Compound	Case	Method	Remark	PKa at 25 °C
reaction [Pb(H2PO4)(H2O)4]⁺(aq) ⇌ [Pb(HPO4)(H2O)4](aq) + H⁺(aq)	ligand, in any protonation state: phosphate	DLPNO-CCSD(T)/CBS//B3LYP-D4 plus ωB97M-V/SMD solvation with no outer waters and a literature proton hydration energy	the same calculation in ωB97M-V/SMD missed its lab check; the method's mean absolute error on like measurements is 4.4 log units	5.5
conversion of aqueous [Ce(NO3)(H2O)8]³⁺ into [Ce(NO3)(OH)(H2O)6]²⁺, H2O and H⁺	ligand, in any protonation state: nitrate	ωB97M-V/C-PCM//B3LYP-D4 with no outer waters and a literature proton hydration energy	the same calculation in ωB97M-V/SMD missed its lab check	-23.1